{"compound": "Ti5Re3Ru", "space_group": "I4mm, no. 107", "method": "r2SCAN meta-GGA", "remark": "the magnetic order is undecided", "net magnetic moment μ [μB/atom]": 0.14}
{"compound": "YGa3", "space_group": "Pm-3m, no. 221", "method": "r2SCAN meta-GGA", "net magnetic moment μ [μB/atom]": 0.00}